Simulation summary

When InCr3Te3 (#176) is calculated with r²SCAN with spin–orbit coupling, the magnetocrystalline anisotropy constant is -1.80 MJ/m³ and the magnetocrystalline anisotropy (MCA) is -0.68 meV per magnetic atom.